{"formula": "Mn substitution for Si at the Σ11 (113)[1-10] symmetric tilt GB in fluorite CoSi2", "case": "substituting for Si 1.6 Å from the boundary plane, one solute atom per 0.94 nm²", "xc": "DFT (r2SCAN)", "remark": "not checked against measurements", "segregation energy from a substitutional site in bulk CoSi2 (negative if bound) [eV]": -0.52}
{"formula": "C replacing Si at the coincidence-lattice interface between Si-terminated CoSi2(111) and Ta-terminated TaN(0001) in the WC structure", "case": "one solute atom per 0.86 nm², matched at 7:12 surface cells, rotated by 10.9°, TaN strained by -2.2% and -2.2%", "xc": "DFT (PBEsol)", "remark": "not checked against measurements; an idealized interface, with no sites tried inside the TaN; the solute relaxes over 1 Å off that site", "segregation energy from a substitutional site in bulk CoSi2 (negative if bound) (most stable site) [eV]": -2.33}